At the HISS level, a Si dangling bond (backed by one Ge, one O and one Si) with added NH2 near the interface of HfO2/SiO2 on Si0.5Ge0.5(001) strained to Si (0.6 Å into the Si0.5Ge0.5 from interface 1, the upper (001) face of Si0.5Ge0.5 against SiO2) (remark: one site in one model; the site was built around H, so may be tight; a lower structure may be missing; not checked against measurements) shows a ΔE_rxn for passivation against N2 and H2 molecules at a mid-gap EF of Si0.5Ge0.5 (negative exothermic) of -2.63 eV and a passivation energy using NH3, liberating 1/2 H2, negative when exothermic, with EF at gap centre of Si0.5Ge0.5 of -1.41 eV. At the HISS level, an As vacancy with added NH near the interface of Al2O3 on cation-terminated In0.5Ga0.5As(001) (distance into In0.5Ga0.5As from interface 1: 2.0 Å (upper cation-terminated (001) face of In0.5Ga0.5As, Al2O3 overlayer)) (remark: one site in one model; includes a wider rearrangement of the stack; not checked against measurements) shows a ΔE_rxn for passivation against N2 and H2 molecules at a mid-gap EF of In0.5Ga0.5As (negative exothermic) of -1.40 eV and a passivation reaction energy (negative if exothermic) from NH3, releasing H2 (Fermi level at mid-gap of In0.5Ga0.5As) of -0.17 eV. At the HSE06 level, an interfacial O-vacancy–NH complex at the amorphous SiO2/β-Ga2O3(-201) interface (1.0 Å on the β-Ga2O3 side of interface 1) (remark: one site in one model; not checked against measurements) shows a passivation reaction energy (negative if exothermic) exchanging atoms with N2 molecules and H2 molecules (Fermi level at mid-gap of β-Ga2O3) of -1.42 eV and a passivation reaction energy (negative if exothermic) from NH3, releasing H2 (Fermi level at mid-gap of β-Ga2O3) of -0.30 eV. At the HISS level, an O vacancy with added NH near the interface of HfO2/SiO2 on Si(001) (model 2) (0.0 Å into the Si from interface 1, the upper (001) face of Si against SiO2) (remark: one site in one model; not checked against measurements) shows a passivation energy relative to molecular N2 and H2, EF at Si mid-gap, negative when exothermic of -2.40 eV and a passivation reaction energy (negative if exothermic) from NH3, releasing H2, Fermi level at mid-gap of Si of -1.17 eV. At the HSE06 level, an O vacancy with extra NH, near the a-Al2O3/a-InGaZnO4 interface (depth in a-Al2O3 = 0.4 Å, relative to interface 2) (remark: one site in one model; includes a wider rearrangement of the stack; a lower state of another sort isn't counted; an unsure charge correction; a lower structure may be missing; the passivant doesn't stay bonded at the defect; not checked against measurements) shows a ΔE of passivation exchanging atoms with molecular N2 and H2 (negative means exothermic), EF = midgap of amorphous InGaZnO4 of -0.76 eV and an energy change on passivating with NH3 and liberating H2 (negative if exothermic), EF at mid-gap of amorphous InGaZnO4 of 0.35 eV. According to HSE06, an O vacancy with added NH near the interface of SiO2 on Si0.5Ge0.5(001) strained to Si (0.3 Å deep in Si0.5Ge0.5, measured from interface 1) (remark: one site in one model; not checked against measurements) has a ΔE_rxn for passivation against N2 and H2 molecules at a mid-gap EF of Si0.5Ge0.5 (negative exothermic) of -2.62 eV and a passivation reaction energy (negative if exothermic) from NH3, releasing H2 (Fermi level at mid-gap of Si0.5Ge0.5) of -1.51 eV.